Calculated properties

crystal & symmetry & system & functional & remark & result \\
\hline
trigonal Nb2CN & P3m1, No. 156 & (11-20) slab, 7.7 Å film & r²SCAN & - & nearest-neighbor distance averaged over all atoms 2.099 Å; separation of the film's two opposite outermost atomic planes 6.407 Å; shortest nearest-neighbor distance 2.017 Å \\
SrGeF & - & (11-20) film, about 8 Å thick (on the ordered crystal's own axes), with Sn for the outermost Ge & BLYP & - & ionization energy 2.92 eV \\
tetragonal SrNiSn3 & I4mm, No. 107 & Zr-for-Sr substitution, 1 in 5 & r²SCAN & - & substitutional energy 2.29 eV \\
tetragonal Y3AgGa12 & P4/mmm, No. 123 & neutral vacancy on the Y sublattice (site 2 of 2), 32-atom cell & r²SCAN & - & density of states within about 0.4 eV of the Fermi energy 0.354 states/eV per atom \\
orthorhombic Mn3Fe2Co6Ge & Imm2, No. 44 & - & r²SCAN & - & crystal density 8.450 g/cm³; nearest-neighbor distance averaged over all atoms 2.448 Å; cell parameter a 4.017 Å; cell parameter along the b axis 5.695 Å; lattice constant c 12.07 Å; average distance from Mn to its 8 nearest neighbors 2.470 Å \\
tetragonal CoTi2Ge2 & P4/mbm, No. 127 & (100) slab, 6.1 Å film & DFT-LDA & doubtful: it includes the strain energy of another functional's geometry & γ_surf 2.07 J/m^2 \\
orthorhombic Ti6WIr5 & Cmmm, No. 65 & neutral vacancy on the Ir sublattice (site 2 of 3), 36-atom cell, from the pure elements & r²SCAN & - & E_form 2.38 eV \\
tetragonal PdNi2Si2 & P4/mbm, No. 127 & - & PET-OMat-S (machine-learned potential) & - & bulk modulus B_0 186 GPa \\
triclinic Cu4P3Se4 & P-1, No. 2 & S-for-P substitution (site 2 of 3), 1 in 12 & DFT-LDA & - & net μ_spin per cell 1 μB; highest spin moment of any atom 0.569 μB \\
monoclinic RbGaP & C2/m, No. 12 & (010) slab, 9.9 Å film & N12-SX & - & theoretical E_g 1.01 eV \\
tetragonal ErAgTe2 & P-42_1m, No. 113 & - & r²SCAN & - & V/N 29.6 Å³/atom \\
monoclinic Na2Cu2ZrS4 & C2/m, No. 12 & (001) slab, 6.5 Å film & HSE & - & theoretical E_g 1.04 eV \\
rhombohedral lanthana & R-3c, No. 167 & - & AM05 & - & Voigt–Reuss–Hill shear modulus 44.96 GPa; E_VRH 118.4 GPa; C11 216.2 GPa; C12 118.5 GPa; C13 69.77 GPa; C33 108.4 GPa \\
rhombohedral ScMoO2 & R-3m, No. 166 & (11-20) slab, 7.6 Å film & GGA-PBEsol & - & γ_surf 0.57 J/m^2 \\
trigonal hafnium tungstate & P-3m1, No. 164 & Mo-for-W substitution, 1 in 6 & HSE & - & theoretical maximum gap around the Fermi energy 5.095 eV; theoretical energy gap between occupied and unoccupied states 5.095 eV \\
hexagonal SrAuAs & P6_3/mmc, No. 194 & Se-for-As substitution, 1 in 8 & PET-OMat-S (machine-learned potential) & - & substitutional energy -0.34 eV \\
cubic BaFeO3 & Pm-3m, No. 221 & Cu-for-Fe substitution, 1 in 7 & r²SCAN & doubtful: the cells may differ in a second way, such as a distortion that only some of them made, so their differences needn't come from the stated change & cell parameter a 3.960 Å \\
orthorhombic ZnCd3Se4 & Amm2, No. 38 & - & r²SCAN & doubtful: the k-mesh, or the interpolation on it, may be too coarse & reflectance R at λ = 589 nm 20.52 %; refractive index at 589 nm 2.641; extinction coefficient at 589 nm 0.187 \\
monoclinic Hg2InSe & C2/m, No. 12 & - & HSE & - & theoretical E_g 0.00 eV \\
AlBAs2 & P1 & Si substituting for As (site 6 of 6), 1 in 24 & r²SCAN & - & cell parameter a 3.627 Å; cell parameter along the b axis 6.574 Å; lattice constant c 9.696 Å; average of the 4 shortest interatomic distances from the doping site 2.261 Å; atomic volume change ΔΩ/Ω_0 -0.399 % \\
tetragonal Rb2CdF4 & I4/mmm, No. 139 & (001) slab, 13.8 Å film & PET-MAD-S 1.6 (machine-learned potential) & - & γ_surf 0.26 J/m^2 \\
orthorhombic CaLa5Au6 & Immm, No. 71 & (100) slab, 7.9 Å film & GGA-PBEsol & - & work function Φ 2.92 eV \\
cubic Hf4Co7Ge6 & Im-3m, No. 229 & Ni-for-Co substitution (6-fold site), 1 in 14 & GGA-PBEsol & - & substitutional energy 0.24 eV \\
trigonal GaAlP2 & P3m1, No. 156 & neutral vacancy on the Al sublattice, 36-atom cell & PBE0 & doubtful & theoretical energy gap between occupied and unoccupied states 1.442 eV \\